Q: What does RPBE give for one extra Zn atom in CoSi2 (cobalt disilicide) (Fm-3m, #225) (on a Co site, having kicked out the Co atom) (remark: not checked against measurements)?
A: The ΔE_f relative to the most stable Zn site (Co-rich limit set by E_f = 0 for a native defect) is 0.67 eV, the ΔE_f relative to the most stable Zn site (Si-rich limit set by E_f = 0 for a native defect) is 0.96 eV and the E_f − E_f,min for Zn sites at mid-range chemical potentials is 0.51 eV.